Simulation summary

amorphous Al2O3 with 7.2 OH per nm², reaction [C4H10N]* + MoO2Cl2 → Cl* + [C4H10N]MoO2Cl* at a full inhibitor layer of butylamine (bound by BuNH2 + OH* → C4H10N* + H2O; 3.6 per nm²), less one molecule per cell,, 1.11 nm² cell, gas at 10 Pa | transition-state theory on HSE06-D3(BJ)//r²SCAN+rVV10 (remark: not checked against measurements; an unconfirmed saddle; one patch of a glass that a learned potential made; other bonds change too; the slab has a lower form; with estimated vibrations) | log10 of the rate constant of the reaction from the adsorbed state in s⁻¹ (400 °C) 3.8